[PBE+D3] lithium nitrate (space group No. 160) (remark: doubtful: it includes the strain energy of another functional's geometry): formation enthalpy = -0.92 eV per atom; vs lab value: LiNO3 (R-3c): formation enthalpy = -483.1 kJ/mol (298 K)
[r2SCAN] rock-salt holmium antimonide, fixed HoBi cell: theoretical band-gap energy = 0.00 eV
[PBEsol] Bi2KLiO6 (space group No. 155): density = 6.822 g cm⁻³, average nearest-neighbor distance ⟨dNN⟩ = 2.157 Å, a = 5.753 Å, unit cell dimension c = 14.27 Å, mean bond length between the Bi site and its 6 nearest neighbours = 2.124 Å
[SevenNet-l3i5 (machine-learned potential)] anduoite (ruthenium diarsenide), +1.5% uniaxial strain parallel to [010]: lowest zone-center optical phonon frequency (negative if imaginary) = 85.99 cm^-1